Computed values

At the r2SCAN level, an O vacancy with one H inside, in amorphous InYO (cation ratio In:Y = 5:1) (charge +1, with H bonded to In at 1.95 Å, Y at 2.37 Å, In at 2.40 Å, Y at 2.54 Å, and 2.53 Å from the nearest O) (remark: a learned potential made the glass; this method's wavenumbers just missed their lab check) shows a highest harmonic vibrational frequency of H of 1145 cm-1 and a net Bader charge of H of -0.56 e.

According to rev-vdW-DF2 with HSE06 band edges, Mg_i in cubic ordered Ga0.25Al0.75P (P-43m) (an ordered alloy, with the pure elements as reservoirs) (remark: a lower state may be missing; not checked against measurements) has a defect formation energy E^f for a mid-gap Fermi level of 1.31 eV and a ground-state defect charge for EF − EV = Eg/2 of 2 e.

According to r2SCAN+rVV10, Pca21-phase HfO2 with strontium on 3.12% of its cation sites, 1.56% of its O sites vacant to compensate and a further 3.12% vacant without compensation (stress-free, one quasi-random Hf31SrO61 cell, lowest unconstrained path found for polarization reversal in 32 formula units) (remark: not checked against measurements; may be too high; the saddle is unconfirmed; a path that begins at a vacancy wasn't tried) has an energy barrier for polarization reversal of 62.0 meV per formula unit.

At the HSE06 level, Mo_Zn in wurtzite ZnO (P6_3mc) (net spin 0 μB at charge +4 and 1 μB at charge +3) (remark: an unsure charge correction; such energies were too low in their lab check) shows a vertical emission energy for radiative capture of an electron by the defect in charge state +4 of 0.96 eV and a vertical absorption energy for exciting a valence band electron to the defect at charge +4 of 1.58 eV.

At the RPBE on rescaled r2SCAN geometries level, Ar_i in tetragonal TiAlN2 (I4_1/amd) (Ar takes a site of N and pushes that atom out, under 1 bar of Ar, if no compound forms) (remark: not checked against measurements; the small cell strains the interstitial, raising its energy) shows a log₁₀ ceq (dissolved Ar atoms per host atom, T = 100 °C) of -191.8, a log₁₀ ceq (dissolved Ar atoms per host atom, T = 400 °C) of -109.5 and a log₁₀ ceq (dissolved Ar atoms per host atom, T = 800 °C) of -71.3.

According to r2SCAN, an extra Mo atom in amorphous Y2O3 (charge +2, mean over cells' lowest sites) (remark: a learned potential made the glass; an electronic state is unsure) has a q_Bader(Mo) of 1.32 e and a total magnetisation of 2 μB.

According to r2SCAN+rVV10, initially bare Ta(110), after adsorbing 3.3 Cl per nm² (0.92 nm² cell) (remark: from a provisional projection) has a mean Cl-Ta ICOHP for added chlorine bonded to 3 Ta of -2.39 eV and a ⟨ICOBI⟩(Cl–Ta), added Cl, CN_Ta = 3 of 0.32.

According to harmonic transition-state theory on r2SCAN+rVV10//rev-vdW-DF2, the reaction (Cp)* → CHCHCHCHCH* on Si-terminated Mo5Si3(110) (remark: the same calculation in rev-vdW-DF2 missed its lab check on barriers) has a log10(kf/s⁻¹) at 200 °C of 6.4, a log10(kf/s⁻¹) at 300 °C of 7.6, a log10(kf/s⁻¹) at 400 °C of 8.4 and a log10 kb(300 °C) in s⁻¹, backward reaction of 4.3.

According to r2SCAN, N on Se's site next to Ta on W's site in 2H-WSe2 (P63/mmc) (2H polytype, at the measured lattice, charge 0) (remark: such values missed their lab check, which had only other elements) has an initial-state Se 3d BE shift vs. the perfect crystal (avg. of 2 atoms, 4.2 Å from defect center) of -0.06 eV and a ΔEB(W 4f) w.r.t. perfect bulk (initial-state approx., 1 atom, 4.2 Å from defect center) of -0.05 eV.

According to optB88-vdW//rev-vdW-DF2, (CH3)2NNH2* → CH3N(CH2)NH2* + H* on Mo(110) precovered with 1.7 C6H6/nm² (1.75 nm² cell) (remark: the same calculation in rev-vdW-DF2 missed its lab check on clean surfaces' barriers; the clean surface's cell may differ in width) has a TS energy shift, covered minus clean surface, gas-referenced of 0.26 eV.

At the transition-state theory on ωB97M-V//PBE0-D3(BJ) level, the gas-phase reaction InH2(SiH3) → InH + SiH4 (remark: not checked against measurements) shows a log10 k∞ (s⁻¹) at 200 °C of -4.0, a log10 k∞ (s⁻¹) at 300 °C of -1.1 and a log10 k∞ (s⁻¹) at 400 °C of 0.9.

At the HSE06 level, Be_i in theta-Al2O3 (in the lowest form on its migration path) (remark: a rival form or path lies close; not checked against measurements) shows a relaxation volume of the defect with charge +2, electron chemical potential at the VBM of 5.5 Å^3 and a ΔV_rel (q = +2, EF = EC) of 20.1 Å^3.

At the r2SCAN level, W substituting for Cu at the Σ5 (210)[001] symmetric tilt grain boundary in fcc Cu (one W atom per 0.14 nm² of boundary, pulled along its normal at 0 K with the lateral lattice held, 30-site bicrystal 3.6 Å across at its narrowest with boundaries 12 Å apart, strain counted from the clean bicrystal's length, tension positive) (remark: not fully relaxed) shows a normal stress under 27% tensile strain of 14.7 GPa.

At the r2SCAN level, Fe_i in beta-Si3N4 (in its lowest form at each charge) (remark: not checked against measurements) shows an ε(+2/+1) − Ev of 0.65 eV, a ∂(ε(+2/+1) − E_VBM)/∂P of -2 meV/GPa and a pressure coefficient of the (+2/+1) transition level relative to the conduction band, as depth below the CBM of 17 meV/GPa.

At the r2SCAN ΔSCF on r2SCAN+rVV10 geometries level, a surface Ga atom (bonded to 3 O, and to Cl of the adsorbate; 0.1 Å below the adsorbate-free surface's top heavy atom) beside reacted Cl2 (split into Cl (on O) and Cl (on Ga)) on bare β-Ga2O3(010) (coverage 0.73 per nm²) (remark: its lab check passed, but had no case like this; the surface is metastable, as it has a lower form; other products may be lower) shows a Ga 2p3/2 chemical shift referenced to the substrate's own Ga 2p3/2 line of 0.20 eV, a Ga 2p3/2 initial-state shift vs. the substrate line of 0.25 eV and a final-state contribution to the Ga 2p3/2 core-level shift relative to the substrate peak of -0.05 eV.

According to LAK ΔSCF on r2SCAN geometries, a Ga atom (with a share of the trapped electrons; neighbours O at 1.87, 1.90 and 1.98 Å; nearest metal In at 2.66 Å; 1.6 Å from the defect) at an O vacancy (charge 0; the missing O was bonded to 1 In and 2 Ga; nearest metals Ga at 1.6 Å, In at 1.9 Å, Ga at 2.4 Å, Zn at 2.8 Å and In at 3.6 Å) in amorphous In-Ga-Zn oxide (In:Ga:Zn = 1:2:1) (remark: not checked against measurements; a learned potential made the glass) has a Ga 2p core-level binding energy shift relative to the Ga average in the defect-free film of -0.44 eV.